Calculated properties

[r2SCAN ΔSCF] a-In2O3, In atom (neighbours O at 2.13, 2.16, 2.16, 2.21 and 2.22 Å; H at 1.89 Å; nearest metal In at 3.01 Å; 1.89 Å from the defect) at two interstitial H from a split H2 (charge 0; as one H on metal and a hydroxyl; the metals nearest to either H are In at 1.9 Å, In at 2.1 Å, In at 2.6 Å, In at 2.6 Å and In at 3.1 Å) (remark: not checked against measurements; a learned potential made the glass; includes a lasting rearrangement of the glass): core-level In 3d binding-energy shift (relative to its element's mean in the defect-free film) = -0.25 eV
[r2SCAN+rVV10] otherwise clean InP(111)A-2×2, reaction AsH3(g) + CH3* → AsH2* + CH4(g) (exchange with a surface group; the molecule's H atom bonds to the surface group's C atom, and the rest of the molecule stays on the surface) at a surface In atom, a neighbouring P bears H, 1.80 nm² cell (remark: not checked against measurements): adsorption energy before reaction (negative if bound) = -0.47 eV, reaction energy (from the separated reactants to the separated products) = -1.16 eV, reaction energy (from the separated reactants to the adsorbed products, before desorption) = -1.34 eV, desorption energy of the gaseous product = 0.17 eV
[harmonic transition-state theory on optB88-vdW//rev-vdW-DF2] the reaction MoN(PF3)3* → MoN(PF3)2* + PF3* on Mo/N-terminated β-Mo2N(001) (remark: the same calculation in rev-vdW-DF2 missed its lab check on barriers): log10 of the backward rate constant in s⁻¹ (300 °C, per site at unit coverages) = 6.5
[r2SCAN+rVV10//rev-vdW-DF2] the reaction N(CH3)2* → CH3NCH2* + H* on Si-terminated NbSi2(10-12) precovered with 13.7 Si per nm², 1.53 nm² cell (remark: the same calculation in rev-vdW-DF2 missed its lab check on clean surfaces' barriers; the layer has a lower arrangement that the search missed; the surface itself rearranges): energy of the transition state less that on the clean surface, both relative to the gas = -0.01 eV
[ωB97M-V//r2SCAN+rVV10] CoCl2 bulk [R-3m], etch reaction CoCl2(s) + 2 Hdmae(g) → Co(dmae)2(g) + 2 HCl(g) (dmae = 2-dimethylaminoethoxide) (remark: only r2SCAN+rVV10 has a lab check's verdict): overall reaction energy per atom removed = 2.43 eV
[G0W0@ωB97X-D3(BJ)//ωB97X-D3(BJ)] gaseous In(NH2)3, name: triamidoindium (remark: not checked against measurements): binding energy of occupied level 8 (counted from the highest, with levels of like energy grouped) = 26.1 eV
[r2SCAN+rVV10] fluorinated rutile GeO2(110) slab with a terminal F density of 5.6 nm⁻² and a bridging F density of 5.6 nm⁻², etch step *GeF + *O + HF(g) + HF(g) → *GeF-F + *O-H + HF(g) (HF splitting its H-F bond over GeF and O, with a second HF as the proton's relay), periodic slab with a lateral area of 1.07 nm² (remark: sensitive to the slab's thickness): calculated gap of the thin slab with its surface states (before the step) = 2.75 eV
[LC-ωPBE-D3(BJ)/SMD//B3LYP-D4] the aqueous oxidation of the In-P bond of In(OH)2(H2O)-PH2 (a cluster model of InP) by H2O2, 4 further explicit waters, etchant at 1 mol/L, multistep oxidation (remark: this method missed its lab check; B3LYP-D4 and ωB97M-V disagree, so the saddle may be misplaced; the metal has fewer neighbors than in many solids, so may react far more easily than its film; the metal may hold too few waters; ωB97M-V's barriers on metals are below measured ones): Gibbs energy barrier at 25 °C (largest rise from the reactants or any minimum reached first) = 135.7 kJ/mol, log10 of the Eyring rate per bond in s⁻¹ (25 °C, 1 mol/L of etchant) = -11.0
[RPBE//rev-vdW-DF2] SiH2I adsorbed on Co/Si-terminated CoSi(100) precovered with 0.6 iPr-dad per nm², 1.56 nm² cell, iPr-dad: 1,4-diisopropyl-1,4-diazabutadiene (remark: the same calculation in rev-vdW-DF2 missed its lab check on clean surfaces): formation energy (against SiH4(g), HI(g) and H2(g)) = -1.70 eV
[r2SCAN+rVV10] Ba-Nb co-doped m-ZrO2 (P21/c), 6.25 cat% Ba and 12.5 cat% Nb, zero pressure, one Zr26Nb4Ba2O64 SQS: density = 5.890 g/cm³, effective polar phonon frequency = 312 cm-1
[TASK] an O vacancy with 2 N in place of 2 O beside it near the interface of amorphous SiO2 on amorphous InGaZnO4, 0.8 Å into the amorphous InGaZnO4 from interface 1 (remark: one site in one model; a metastable level in HSE06; involves a charge at which two N have bonded as N2 or its anion; includes a wider rearrangement of the stack; an unsure charge correction; its depth differs with its charge; the same calculation in HSE06 missed its lab check): transition level above valence band of amorphous InGaZnO4 (+2/+1) = 0.05 eV
[PBEsol on HSE06 geometries] baddeleyite (zirconium oxide), F_O–Ge_Zr pair, charge 0, spin 1/2, on the O site with 3 Zr at a mean 2.09 Å, about C1 symmetry, nucleus: O with 1 Ge at 1.92 Å and 2 Zr at 2.09 to 2.11 Å, 1.92 Å from the atom with the most spin (remark: this charge is never the stable one): isotropic ¹⁷O hyperfine coupling a = -30.9 MHz, axial ¹⁷O hyperfine coupling b (A∥ = a + 2b) = -12.5 MHz, quadrupole coupling eQVzz/h of ¹⁷O = -2.94 MHz, net spin on the atom (in its Voronoi cell) = 0.082 electrons
[optB86b-vdW on r2SCAN geometries] Mo2C [Pbcn], dissolved Zr, rich limits set by the pure elements or spontaneous vacancies, ignoring other compounds (remark: the same calculation in r2SCAN missed its lab check): equilibrium activation energy of diffusion by Mo vacancies, from its most stable site (Mo-rich) = 5.31 eV, equilibrium activation energy of diffusion by Mo vacancies, from its most stable site (C-rich) = 5.03 eV
[HISS + transition-state theory with r2SCAN prefactors] interstitial H in amorphous In-Ga-Zn oxide (In:Ga:Zn = 2:3:1), 174-atom sample no. 1 (remark: a learned potential made the glass; the activation energy is too high, to judge by measurements): log10 of the defect's diffusivity in cm²/s (charge +1, at 100 °C) = -18.3
[r²SCAN] 4H-SiC [P63mc], N on C's site next to O on C's site, on the hexagonal site of C and the quasi-cubic site of C, net spin 1 μB at charge 0 and 0 μB at charge -1, in a metastable form at charge 0 (remark: one charge is never the lowest (negative U); it has rearranged away from the named sites; one vibration describes it poorly; such barriers missed their lab check, and real ones can be far lower): classical capture barrier from the configuration-coordinate curves (electron capture at charge 0) = 0.21 eV
[PBEsol on HSE06 geometries] monoclinic HfO2 [P21/c], Nb on Hf's site next to a vacancy of O, charge +2, spin 1/2, on the O site with 3 Hf at a mean 2.08 Å, about C1 symmetry, nucleus: Nb with 6 O at 1.92 to 2.24 Å, part of the defect and with the most spin: net spin on the atom (in its Voronoi cell) = 0.452 electrons
[DD-RSH-CAM] rhombohedral lanthanum aluminum oxide [R-3c, rhombohedral], Zn_i (remark: a lower state may be missing; r2SCAN misplaces the host's 4f levels; the host's gap may be too wide; this method missed its lab check): transition level above valence band (+2/+1) = 5.04 eV, transition level below conduction band (+2/+1) = 1.37 eV, transition level above valence band (+1/0) = 5.60 eV, transition level below conduction band (+1/0) = 0.82 eV, transition level above valence band (0/-1) = 5.90 eV, transition level below conduction band (0/-1) = 0.52 eV
[DD-RSH-CAM] tetragonal lead titanium oxide, Au_Pb (remark: this method missed its lab check): highest stable charge = 1 e, lowest stable charge = -1 e
[DD-PBE0 on HSE06 geometries] hexagonal gallium(III) nitride, As_N–F_N pair, charge +1, spin 1/2, about C1 symmetry, nucleus: Ga with 4 N at 1.94 to 1.96 Å, 3.15 Å from the atom with the most spin (remark: this charge is never the stable one; the isotropic part lacks core polarization): isotropic ⁶⁹Ga hyperfine coupling a = 46.9 MHz, axial ⁶⁹Ga hyperfine coupling b (A∥ = a + 2b) = 3.15 MHz
[r2SCAN+rVV10] polar orthorhombic (Pca21) ZrO2 with La on 6.25% of the cation sites and compensating vacancies on 1.56% of the O sites, (111) film at +1% biaxial strain, one quasi-random Zr30La2O63 cell, lowest unconstrained path found for polarization reversal in 32 formula units: volume per cation site (at the transition state) = 34.93 Å³, calculated band gap (at the transition state) = 3.86 eV
[harmonic transition-state theory on optB88-vdW//rev-vdW-DF2] Si2H6* dissociation into SiH3SiH2* and H* on the Si-terminated (112) surface of tetragonal WSi2 with 8.0 preadsorbed Cl atoms per nm², simulation cell of 1.24 nm² in the surface plane (remark: the same calculation in rev-vdW-DF2 missed its lab check on clean surfaces' barriers; the surface itself rearranges; the layer has a lower arrangement that the search missed; the saddle has no imaginary mode on a rigid slab; may include a further rebuilding of the surface): log10 of the forward rate constant in s⁻¹ (200 °C) = 1.1, log10 of the forward rate constant in s⁻¹ (300 °C) = 2.7, log10 of the forward rate constant in s⁻¹ (400 °C) = 3.8
[r2SCAN ΔSCF] amorphous In-Zn mixed oxide with a molar In-to-Zn ratio of 5:1, In atom (neighbours O at 2.05, 2.12, 2.15, 2.15, 2.25 and 2.28 Å; nearest metal Zn at 3.18 Å), sample 6, generated by quenching, no defect introduced (remark: not checked against measurements; a learned potential made the glass): core-level In 3d binding-energy shift (relative to its element's mean in the defect-free film) = -0.34 eV
[one-shot HSE06 on r2SCAN+rVV10 orbitals and geometries] a free-standing (101) film of 6 cation layers cut from tetragonal (P42/nmc) HfO2, indexed on a 3.6 × 3.6 × 5.2 Å cell, with 2 H2O taken up on each face, doped with 1 Al for Hf and 1 interstitial H per 45 Å² cell, dopants in the outermost cation layer at the face with the lower vacuum level before doping (remark: not checked against measurements; the doped film is only metastable; sensitive to the arrangement of H; the k-mesh can miss a band edge): ionisation energy (face with the higher vacuum level before doping) = 7.65 eV, ionisation energy (face with the lower vacuum level before doping) = 7.31 eV, electron affinity (face with the higher vacuum level before doping) = 1.49 eV, electron affinity (face with the lower vacuum level before doping) = 1.14 eV, calculated band gap (counting any surface states) = 6.17 eV
[r2SCAN-D4/SMD//B3LYP-D4 with no outer waters] the aqueous conversion of [Co(C2O4)2(H2O)2]⁻ (octahedral, singlet, ligand bound by 4 carboxyl O) to [Co(C2O4)2(H2O)2]⁻ (octahedral, quintet, ligand bound by 4 carboxyl O), ligand, in any protonation state: oxalate (remark: not checked against measurements): standard Gibbs energy change at 25 °C = 52.2 kJ/mol